{"formula": "iodine-assisted abstraction N2H4* + I* → NH2NH* + HI* on Mo(321) precovered with 5.4 I per nm²", "case": "cell cross-section 1.11 nm^2", "xc": "RPBE//rev-vdW-DF2", "remark": "the layer rearranges into a higher form than its reference, and a lower one may exist", "Ea relative to separately adsorbed reactants [eV]": 1.01, "reverse barrier referenced to the products adsorbed separately [eV]": 0.41}
{"formula": "surface reaction HfBr2(ads) + H(ads) → HfBr(ads) + HBr(ads) on Hf/N-terminated HfN(100)", "xc": "RPBE//rev-vdW-DF2", "remark": "a lower path, on which other bonds change too, may exist; freeing the products takes more than this barrier; a reactant or product has no intact minimum", "Ea relative to separately adsorbed reactants [eV]": 3.32}
{"formula": "reaction Rh(EtCp)(cod)* + O* → Rh(EtCp)* + cyclo[CH(O)CH2CH2CHCHCH2CH2CH]* on Rh(211)", "case": "cod: 1,5-cyclooctadiene", "xc": "r²SCAN+rVV10//rev-vdW-DF2", "remark": "the same calculation in rev-vdW-DF2 missed its lab check; an adsorbate's ring lies on the surface, and has nearly left its metal; the barrier may be far too high, as the path may not begin at the reactant's lowest pose; only an estimate, as no saddle converged; the slab's lower magnetic state isn't used", "Ea relative to separately adsorbed reactants [eV]": 2.08}
{"formula": "the reaction Ni(CH2CHCH2)(Cp)* + H* → Ni(Cp)* + CH3CHCH2* on Ni-terminated δ-Ni2Si(100) (axes b < a < c) precovered with 7.6 H per nm²", "case": "1.05 nm² cell", "xc": "r²SCAN+rVV10//rev-vdW-DF2", "remark": "the same calculation in rev-vdW-DF2 missed its lab check on clean surfaces' barriers; the layer rearranges into a higher form than its reference, and a lower one may exist; an adsorbate's ring lies on the surface, and has nearly left its metal; the barrier may be too low, as DFT didn't follow the whole path; DFT didn't follow the whole path", "Ea relative to separately adsorbed reactants [eV]": 0.87}